Computed values

compound & system & functional & remark & result \\
\hline
gas-phase dissociative electron attachment e⁻ + Hacac → acac⁻ + H & parent molecule: acetylacetone (enol), acac: the neutral radical of the acetylacetonato ligand & B2GP-PLYP-D3(BJ)//ωB97X-D3(BJ) & not checked against measurements & 0 K thermochemical threshold energy 1.24 eV \\
(In, Sb) co-doped rutile TiO$_{2}$ with 2 In and 2 Sb on Ti sites in 8 formula units & stress-free C2/m cell, most stable ordering found, in the frame of the ideal rutile cell with a ≤ b & r2SCAN+rVV10 & this method missed its lab check; functionals disagree on whether it's polar; undoped rutile TiO2 comes out much too soft & wavenumber of the soft transverse optical phonon polarised along a 21 1/cm; wavenumber of the soft transverse optical phonon polarised along b 21 1/cm; c-axis soft-mode frequency 21 1/cm; ratio of the soft-mode dielectric strength to the ionic permittivity along a 0.12; relative weight of the soft mode in the phonon part of the permittivity (E ∥ b) 0.12; ratio of the soft-mode dielectric strength to the ionic permittivity along c 0.99 \\
Al vacancy on Al-terminated D019 Al3Y(10-11) & unreconstructed, termination with the lowest surface energy & PBEsol & the same calculation in r2SCAN missed its lab check on pure metals' adatoms; this ideal face wouldn't be stable in equilibrium & energy barrier to migration parallel to [010] 1.53 eV; ΔE$_{f}$ + ΔE$_{m}$ for diffusive transport along [010], stoichiometric crystal at 300 °C 1.76 eV; migration energy E$_{m}$ for motion across [010] 1.76 eV; effective diffusion barrier across [010], formation energy plus migration barrier, stoichiometric crystal at 300 °C 1.99 eV \\
amorphous oxide with a metal composition of In:Ga:Zn = 1:4:1 & O atom (bonded to 2 Ga and 1 Zn; 3.70 Å from the defect) at interstitial H (charge +1; as a hydroxyl; nearest metals Ga at 2.5 Å, Zn at 2.5 Å, In at 3.0 Å, Ga at 3.4 Å and In at 3.4 Å) & HSE06 on r2SCAN geometries & such values missed their lab check; a learned potential made the glass & ¹⁷O quadrupole coupling C_Q (eQV_zz/h) 5.14 MHz \\
clean ruthenium (0001) surface & reaction Ru(cymene)(chd) → C16H21Ru* + H* (by C-H scission; Ru(cymene)(chd) = (1,3-cyclohexadiene)(p-cymene)ruthenium) at a full inhibitor layer of aniline (bound by aniline → C6H6N* + ½ H2; 1.9 per nm²), less one molecule per cell,, cell footprint 1.57 nm² & r2SCAN+rVV10 & - & net Bader charge of the reacting Ru atom at the TS 0.09 e; net Bader charge of the reacting C atom at the TS -0.29 e; net Bader charge of the reacting H atom at the TS -0.04 e \\
GaN(000$\bar{1}$)-(2×2)-Ga_ad, clean surface & neutral B atom on Ga's site, cell cross-section 1.05 nm² parallel to the surface & r2SCAN+rVV10 & - & Bader charge of the B atom (in an adatom's place) 2.17 e; Bader charge of the B atom (in the second atomic layer) 2.20 e; Bader charge of the B atom (in the fourth atomic layer) 2.21 e; Bader charge of the B atom (in the sixth atomic layer) 2.19 e \\
missing oxygen atom in amorphous Ga-Zn oxide with an Ga-to-Zn atomic ratio of 1:2 & E$_{F}$ − E$_{CBM}$ = 0, Δμ = 0 with respect to ½O$_{2}$ & r2SCAN & a learned potential made the glass; not checked against measurements & standard deviation of the formation energy over sites, charge state +2 0.51 eV; standard deviation of the formation energy over sites, charge state 0 0.32 eV \\
the gas-phase dissociative electron attachment e⁻ + CoCp(CO)(PH3) → CoCp(PH3)⁻ + CO & - & PBE0-D3(BJ)//ωB97X-D3(BJ) & not checked against measurements; the double hybrid and the other functionals disagree & 0 K thermochemical threshold energy 1.31 eV \\